Calculations on the Sn center in a FER zeosil containing 0 Ge with r2SCAN-D4 yield a binding energy of H$_{2}$O of 72.2 kJ/mol, a density (calc.) of 1.94 g/cm3 and a maximum diameter of a sphere that can diffuse through of 4.0 Å.

With r2SCAN-D4, we obtain for SiO$_{2}$ of CHA topology incorporating 6 CF$_{2}$ linkers a binding energy of H$_{2}$O of 44.0 kJ/mol and a density (calc.) of 1.87 g/cm3.